{"formula": "monoclinic hafnium oxide", "case": "Ru_Hf center, charge +2, spin 1, about C1 symmetry, nucleus: O with 1 Ru at 1.85 Å and 2 Hf at 2.25 to 2.26 Å, 1.85 Å from the atom with the most spin", "xc": "HSE06", "isotropic hyperfine parameter a for ¹⁷O [MHz]": -10.4, "¹⁷O axial hyperfine parameter b with A∥ = a + 2b [MHz]": -11.8, "oxygen-17 quadrupole coupling constant (QCC) [MHz]": -5.76, "quadrupole asymmetry parameter": 0.20, "N↑ − N↓ in the atom's Voronoi cell [electrons]": 0.192, "s-orbital spin population in the atom's PAW sphere [electrons]": 0.004}
{"formula": "low quartz (silica)", "case": "P_Si center, charge 0, spin 1/2, about C2 symmetry, nucleus: O with 1 P at 1.59 Å and 1 Si at 1.63 Å, 1.59 Å from the atom with the most spin, mean of 2 alike", "xc": "HSE06", "remark": "this charge is never the stable one", "isotropic hyperfine parameter a for ¹⁷O [MHz]": -20.4, "¹⁷O axial hyperfine parameter b with A∥ = a + 2b [MHz]": -4.36, "oxygen-17 quadrupole coupling constant (QCC) [MHz]": -7.73, "quadrupole asymmetry parameter": 0.36, "N↑ − N↓ in the atom's Voronoi cell [electrons]": 0.026, "s-orbital spin population in the atom's PAW sphere [electrons]": 0.002}